First-principles data

According to PBE, a sheet of SnNBr has an electron affinity of 5.02 eV.
At the r²SCAN+D4 level, a sheet of Sb2Se2Te (+2.25% uniaxial strain in its plane, at right angles to a shortest lattice vector, other dimensions held) shows an electron affinity of 4.84 eV.
According to WC, a sheet of MoSSe (+3% biaxial strain in its plane) has an electron affinity of 4.42 eV.
According to HSE06@PBE, a sheet of MoSe2 has an electron affinity of 3.47 eV.
According to optB88-vdW, a sheet of ordered W0.5Mo0.5S1.25Se0.75 (+2.4% uniaxial strain in its plane, at right angles to a shortest lattice vector) (remark: doubtful) has an electron affinity of 3.92 eV.
At the PBEsol level, a sheet of ordered In0.5Ga0.5S (+3% biaxial strain in its plane) (remark: doubtful) shows an electron affinity of 4.88 eV.
According to PBE, a sheet of BiSb3Se2Te4 has an electron affinity of 4.34 eV.
At the PBE level, a sheet of Sb2SeTe2 (+4% biaxial strain in its plane) shows an electron affinity of 4.46 eV.